Calculated properties

Within r2SCAN meta-GGA, tetragonal Hf₂CoCu [P4/mmm, tetragonal] is found to have a density of states at the Fermi energy including spin-orbit interaction of 0.62 per eV per atom and a SOC-corrected cohesive energy of 5.39 eV atom⁻¹.
tetragonal Ir₄Zn₅ [I4/mmm, tetragonal] was studied in r2SCAN meta-GGA, where its density of states at the Fermi energy including spin-orbit interaction equals 0.55 per eV per atom and its SOC-corrected cohesive energy equals 3.81 eV atom⁻¹.
RhPdPtSb [P4/nmm] was studied in r2SCAN meta-GGA, where its density of states at the Fermi energy including spin-orbit interaction equals 0.37 per eV per atom.
Within r2SCAN meta-GGA, hexagonal InTa₃S₆ [P6₃/mcm, hexagonal] is found to have a density of states at the Fermi energy including spin-orbit interaction of 0.44 per eV per atom.
cubic HfPdZnIn [F-43m, cubic] was studied in r2SCAN meta-GGA, where its density of states at the Fermi energy including spin-orbit interaction equals 0.33 per eV per atom.
Ce2FeIr3Si4 [P-4m2] was studied in r2SCAN meta-GGA, where its density of states at the Fermi energy including spin-orbit interaction equals 0.48 per eV per atom.
tetragonal Co₂PdPt [P4/nmm, tetragonal] was studied in r2SCAN meta-GGA, where its density of states at the Fermi energy including spin-orbit interaction equals 0.71 per eV per atom.
Within r2SCAN meta-GGA, monoclinic MgFeW₂N₄ [P2₁/m, monoclinic] is found to have a density of states at the Fermi energy including spin-orbit interaction of 0.09 per eV per atom and a SOC-corrected cohesive energy of 5.76 eV atom⁻¹.
Within r2SCAN+rVV10, La4Ag5Sb7 [I-42m] is found to have a density of states at the Fermi energy including spin-orbit interaction of 0.18 per eV per atom.
cubic MgRh₆Ir [Fm-3m, cubic] was studied in r2SCAN meta-GGA, where its density of states at the Fermi energy including spin-orbit interaction equals 0.94 per eV per atom and its SOC-corrected cohesive energy equals 5.14 eV atom⁻¹.
monoclinic SrPd₇Sb₂P₂ [C2/m, monoclinic] was studied in r2SCAN meta-GGA, where its density of states at the Fermi energy including spin-orbit interaction equals 0.45 per eV per atom.
orthorhombic VRuRhIr [Pmmm, orthorhombic] was studied in r2SCAN meta-GGA, where its density of states at the Fermi energy including spin-orbit interaction equals 0.74 per eV per atom and its SOC-corrected cohesive energy equals 5.97 eV atom⁻¹.
Within r2SCAN meta-GGA, YScHf [Cmcm] is found to have a density of states at the Fermi energy including spin-orbit interaction of 1.26 per eV per atom and a SOC-corrected cohesive energy of 4.60 eV atom⁻¹.
Within r2SCAN meta-GGA, tetragonal Y₂Ir₃PtSi₄ [P-4m2, tetragonal] is found to have a density of states at the Fermi energy including spin-orbit interaction of 0.36 per eV per atom and a SOC-corrected cohesive energy of 6.23 eV atom⁻¹.
orthorhombic BaAuGe₂ [Cmcm, orthorhombic] was studied in r2SCAN meta-GGA, where its density of states at the Fermi energy including spin-orbit interaction equals 0.40 per eV per atom.
hexagonal Ti₄C₂SbTe [P-6m2, hexagonal] was studied in r2SCAN meta-GGA, where its density of states at the Fermi energy including spin-orbit interaction equals 0.52 per eV per atom.